- CuSrH3 (Pm-3m): DFT (LDA) (remark: doubtful) D(E) averaged from about 0.4 eV below to about 0.4 eV above EF 0.047 states/eV per atom
- fluorite-type platinum dialuminide (Fm-3m), neutral Al_Pt defect, 48-atom cell: DFT (PBEsol) D(E) averaged from about 0.4 eV below to about 0.4 eV above EF 0.368 states/eV per atom